nitrogen substituting for oxygen in amorphous gallium zinc oxide with Ga:Zn = 1:5, defect charge -1, nitride anion with one Ga–N bond of 1.85 Å and three Zn–N bonds of 1.94, 1.98 and 2.23 Å | r2SCAN (remark: a learned potential made the glass) | highest harmonic vibrational frequency of the defect atoms (host fixed): 663 cm⁻¹ | QTAIM charge of that N atom: -1.55 e
single gas-phase pair of neutral Ni and Sn atoms, lowest electronic state found, unrestricted calculation | scalar-relativistic MP2 (remark: less sure, as one determinant describes the pair poorly; unlike r2SCAN's) | Nα − Nβ at R = 2.2 Å: 2